Calculated properties

When the reaction RhH(PF3)4(g) + Al(C2H5)3(g) → RhAl(s) + 4 PF3(g) + 3 C2H4(g) + 2 H2(g) is calculated with rev-vdW-DF2 (remark: this method missed its lab check, putting depositions too far uphill), the E_elec(products) − E_elec(reactants) is 2.41 eV, the reaction free energy at 200 °C with each gas at 1 bar is -2.92 eV, the reaction free energy at 300 °C with each gas at 1 bar is -3.88 eV and the reaction free energy at 400 °C with each gas at 1 bar is -4.83 eV. When the reaction TiBr4(g) + 2 SiCl4(g) + 6 H2(g) → TiSi2(s) + 4 HBr(g) + 8 HCl(g) is calculated with RPBE//rev-vdW-DF2 (remark: this method missed its lab check, putting depositions too far uphill), the E_elec(products) − E_elec(reactants) is 8.69 eV, the reaction free energy at 200 °C with each gas at 1 bar is 6.36 eV, the reaction free energy at 300 °C with each gas at 1 bar is 5.88 eV and the reaction free energy at 400 °C with each gas at 1 bar is 5.40 eV. We ran RPBE//rev-vdW-DF2 on the reaction Ru(C2H5)Cp(CO)2(g) + (CH3)3CNH2(g) → Ru(s) + 5 C2H4(g) + HCN(g) + 2 CO(g) (remark: this method missed its lab check, putting depositions too far uphill) and found that its E_elec(products) − E_elec(reactants) is 5.33 eV, its reaction free energy at 200 °C with each gas at 1 bar is 0.26 eV, its reaction free energy at 300 °C with each gas at 1 bar is -0.69 eV and its reaction free energy at 400 °C with each gas at 1 bar is -1.62 eV. When the reaction Ni(EtCp)2(g) + 2/3 Si3H8(g) → NiSi2(s) + 2 cyclo[C(CCH2)CHCHCHCH](g) + 17/3 H2(g) is calculated with r2SCAN+rVV10//rev-vdW-DF2 (remark: this method missed its lab check, putting depositions too far uphill), the E_elec(products) − E_elec(reactants) is 4.64 eV, the reaction free energy at 200 °C with each gas at 1 bar is 0.25 eV, the reaction free energy at 300 °C with each gas at 1 bar is -0.49 eV and the reaction free energy at 400 °C with each gas at 1 bar is -1.23 eV. We ran RPBE//rev-vdW-DF2 on the reaction Nb(N(CH3)2)5(g) + 2 SiHCl3(g) → NbSi2(s) + 5 CH3NCH2(g) + 1/2 H2(g) + 6 HCl(g) (remark: this method missed its lab check, putting depositions too far uphill) and found that its E_elec(products) − E_elec(reactants) is 7.42 eV, its reaction free energy at 200 °C with each gas at 1 bar is 0.50 eV, its reaction free energy at 300 °C with each gas at 1 bar is -0.75 eV and its reaction free energy at 400 °C with each gas at 1 bar is -2.01 eV. We ran RPBE//rev-vdW-DF2 on the reaction IrH(PF3)4(g) + SiH2Cl2(g) → IrSi(s) + 4 PF3(g) + 1/2 H2(g) + 2 HCl(g) (remark: this method missed its lab check, putting depositions too far uphill) and found that its E_elec(products) − E_elec(reactants) is 1.82 eV, its reaction free energy at 200 °C with each gas at 1 bar is -1.67 eV, its reaction free energy at 300 °C with each gas at 1 bar is -2.32 eV and its reaction free energy at 400 °C with each gas at 1 bar is -2.97 eV. We ran optB88-vdW//rev-vdW-DF2 on the reaction 2 MoOF4(g) + 3/2 SiH4(g) → Mo(s) + MoO2F2(g) + 3/2 SiF4(g) + 3 H2(g) (remark: this method missed its lab check, putting depositions too far uphill) and found that its E_elec(products) − E_elec(reactants) is -5.52 eV, its reaction free energy at 200 °C with each gas at 1 bar is -6.55 eV, its reaction free energy at 300 °C with each gas at 1 bar is -6.75 eV and its reaction free energy at 400 °C with each gas at 1 bar is -6.96 eV. We ran r2SCAN+rVV10//rev-vdW-DF2 on the reaction 33/2 Mo(s) + MoHCp(CO)3(g) → 8 Mo2C(s) + 3/2 MoO2(s) + 3 H2(g) (remark: this method missed its lab check, putting depositions too far uphill) and found that its E_elec(products) − E_elec(reactants) is -9.44 eV, its reaction free energy at 200 °C with each gas at 1 bar is -10.58 eV, its reaction free energy at 300 °C with each gas at 1 bar is -10.65 eV and its reaction free energy at 400 °C with each gas at 1 bar is -10.75 eV. When the reaction 1.321 NbSi2(s) + NbF5(g) → 0.4643 Nb5Si3(s) + 5/4 SiF4(g) is calculated with RPBE//rev-vdW-DF2 (remark: this method missed its lab check, putting depositions too far uphill), the E_elec(products) − E_elec(reactants) is -1.56 eV, the reaction free energy at 200 °C with each gas at 1 bar is -1.54 eV, the reaction free energy at 300 °C with each gas at 1 bar is -1.54 eV and the reaction free energy at 400 °C with each gas at 1 bar is -1.54 eV. When the reaction IrCl(CO)3(g) → Ir(s) + 1/2 Cl2(g) + 3 CO(g) is calculated with r2SCAN+rVV10//rev-vdW-DF2 (remark: this method missed its lab check, putting depositions too far uphill), the E_elec(products) − E_elec(reactants) is 2.98 eV, the reaction free energy at 200 °C with each gas at 1 bar is 1.23 eV, the reaction free energy at 300 °C with each gas at 1 bar is 0.90 eV and the reaction free energy at 400 °C with each gas at 1 bar is 0.57 eV. We ran RPBE//rev-vdW-DF2 on the reaction 3 Ir(EtCp)(cod)(g) + 5 SiH4(g) → Ir3Si5(s) + 3 cyclo[C(CHCH3)CHCHCHCH](g) + 3 CHCCCH(g) + 6 C2H2(g) + 41/2 H2(g) (cod: 1,5-cyclooctadiene) (remark: this method missed its lab check, putting depositions too far uphill) and found that its E_elec(products) − E_elec(reactants) is 23.48 eV, its reaction free energy at 200 °C with each gas at 1 bar is 2.71 eV, its reaction free energy at 300 °C with each gas at 1 bar is -0.88 eV and its reaction free energy at 400 °C with each gas at 1 bar is -4.54 eV. We ran RPBE//rev-vdW-DF2 on the reaction Rh(acac)(cod)(g) + 67/2 H2O2(g) → Rh(s) + 13 CO2(g) + 43 H2O(g) (acac: acetylacetonate, cod: 1,5-cyclooctadiene) (remark: this method missed its lab check, putting depositions too far uphill) and found that its E_elec(products) − E_elec(reactants) is -106.39 eV, its reaction free energy at 200 °C with each gas at 1 bar is -121.35 eV, its reaction free energy at 300 °C with each gas at 1 bar is -124.29 eV and its reaction free energy at 400 °C with each gas at 1 bar is -127.16 eV. When the reaction 13/3 Al(CH3)3(g) + TiI4(g) + 13/2 H2(g) → Al3Ti(s) + 4/3 AlI3(g) + 13 CH4(g) is calculated with r2SCAN+rVV10//rev-vdW-DF2 (remark: this method missed its lab check, putting depositions too far uphill), the E_elec(products) − E_elec(reactants) is -10.22 eV, the reaction free energy at 200 °C with each gas at 1 bar is -9.35 eV, the reaction free energy at 300 °C with each gas at 1 bar is -9.39 eV and the reaction free energy at 400 °C with each gas at 1 bar is -9.39 eV. When the reaction Co(iPr-dad)2(g) + 3/2 Al(CH3)2Cl(g) → CoAl(s) + 1/2 AlCl3(g) + 23/6 CH3CHCH2(g) + 4 HCN(g) + 7/2 CH4(g) (iPr-dad: 1,4-diisopropyl-1,4-diazabutadiene) is calculated with RPBE//rev-vdW-DF2 (remark: this method missed its lab check, putting depositions too far uphill), the E_elec(products) − E_elec(reactants) is 1.89 eV, the reaction free energy at 200 °C with each gas at 1 bar is -5.73 eV, the reaction free energy at 300 °C with each gas at 1 bar is -7.15 eV and the reaction free energy at 400 °C with each gas at 1 bar is -8.57 eV. We ran rev-vdW-DF2 on the reaction 3 Ir(C2H4)2Cp(g) + 1/2 Si2Cl6(g) + 3 H2(g) → Ir3Si(s) + 3 CpH(g) + 6 C2H4(g) + 3 HCl(g) (remark: this method missed its lab check, putting depositions too far uphill) and found that its E_elec(products) − E_elec(reactants) is 0.49 eV, its reaction free energy at 200 °C with each gas at 1 bar is -4.02 eV, its reaction free energy at 300 °C with each gas at 1 bar is -4.93 eV and its reaction free energy at 400 °C with each gas at 1 bar is -5.81 eV. When the reaction Co(iPr-dad)2(g) + 1/3 Si3H8(g) → CoSi(s) + 2 CH3CH(CH3)NCCHNC(CH3)CH3(g) + 10/3 H2(g) (iPr-dad: 1,4-diisopropyl-1,4-diazabutadiene) is calculated with RPBE//rev-vdW-DF2 (remark: this method missed its lab check, putting depositions too far uphill), the E_elec(products) − E_elec(reactants) is 1.26 eV, the reaction free energy at 200 °C with each gas at 1 bar is -2.18 eV, the reaction free energy at 300 °C with each gas at 1 bar is -2.78 eV and the reaction free energy at 400 °C with each gas at 1 bar is -3.38 eV.